Computed values

Crystal  System  Functional  Remark  Vertical transition energy for radiative electron capture, initial charge state 0 [eV]  Vertical optical ionization energy, hole to the valence band, initial charge state 0 [eV]
sinoite (disilicon dinitride oxide)  Sc atom occupying a Si lattice site (Sc_Si), N↑ − N↓ equivalent to 1 μB at q = 0 and 0 μB at q = -1  r²SCAN  such energies were too low in their lab check  4.70  0.93